Calculated properties

1. TiNi₄Cu₃ (I4/mmm): MS1 (remark: doubtful: it includes the strain energy of another functional's geometry) energy of formation -0.14 eV/atom
2. Ru₃NiAl₆(010) surface (Amm2), 6.5 Å thick: PBEsol surface energy 1.96 J/m2
3. PdNiF₂ (R3̄m): HSE06 computed band gap 0.00 eV
4. Ba₂PdAg₃Ga₄ (P4̄m2): HSE06 volume 23.5 Å³/atom
5. BeHfSi (P6₃/mmc): PBEsol volume 13.8 Å³/atom
6. Mg₂Ni₃Si (R3̄m), neutral point defect Mg_Ni, 24-site supercell: rev-vdW-DF2 density of states within about 0.4 eV of the Fermi level 0.421 states/eV per atom
7. hafnium germanate (P2₁2₁2), neutral point defect Ge_Hf, 24-atom supercell, referenced to the pure elements: PBEsol defect formation energy 5.69 eV
8. HfZr3O8 (C222), Sc substituting for Zr (site 1 of 2), 1 in 12: PBEsol (remark: doubtful: the moment doesn't fit the electron count, so bands are partly filled on this k-mesh) net spin moment of the cell 0.657 μB, largest spin moment on one atom 0.062 μB
9. Nb₂PtSi₂ (C2/m), neutral point defect V_Si (next to 7 Nb, 1 Pt and 1 Si), 30-atom supercell, referenced to the pure elements: r2SCAN defect formation energy 2.05 eV
10. Y₂MnSnO₆ (R3): PBEsol+DMFT largest lasting moment of a d shell in the paramagnet 4.827 μB, largest instantaneous moment of a d shell 4.844 μB
11. AgSn₂Se₃ (Immm): PET-OMat-S (machine-learned potential) energy of formation -0.33 eV/atom
12. RuIr₃ (P6₃/mmc), point defect Cr_Ru, site fraction 1/6: HSE06 (remark: doubtful: it includes the strain energy of another functional's geometry) substitution energy 0.17 eV
13. ZrPtSe2Te2 (P-3m1), neutral Pt vacancy, 24-atom cell, from the pure elements: r2SCAN (remark: doubtful: it includes the strain energy of another functional's geometry) defect formation energy 2.76 eV
14. hexagonal yttrium indium oxide (P6₃cm), point defect C_O (site 3 of 4), site fraction 1/18: r2SCAN net spin moment of the cell 2 μB
15. VPd₃Cu₂(101) surface (P4/mmm), 13.2 Å thick: r2SCAN work function 4.50 eV
16. YInSe₃(112̄0) surface (R3c), 10.6 Å thick: r2SCAN ionization energy 6.21 eV
17. Nd₂CN₂O₂ (P3̄m1): mTASK net moment 0.86 μB/atom
18. ThAsS (P4/nmm): SG4 density of states within about 0.2 eV of the Fermi level 0.340 states/eV per atom
19. Ge₆TeS₅ (Cm): rev-vdW-DF2 hole mass (harmonic mean over directions) 0.223 m_e
20. LuAlB₂O₆ (R3̄), point defect Cd_Al, site fraction 1/4: vdW-DF2 (remark: doubtful: it includes the strain energy of another functional's geometry) substitution energy 7.50 eV
21. In₃Bi₂SbS₆ (Cm): rVV10 computed band gap 0.60 eV
22. ZnIn₄Ga₅ (P1): HISS (remark: doubtful) density of states within about 0.4 eV of the Fermi level 0.332 states/eV per atom
23. Sr₂MgAu₃Al₄ (C222), point defect Si_Al (site 1 of 3), site fraction 1/12: HSE06 density of states within about 0.4 eV of the Fermi level 0.397 states/eV per atom
24. YPd5Si (P4/mmm), neutral Si-on-Pd antisite (11-fold site), 28-atom cell: HSE06 density of states within about 0.4 eV of the Fermi level 0.236 states/eV per atom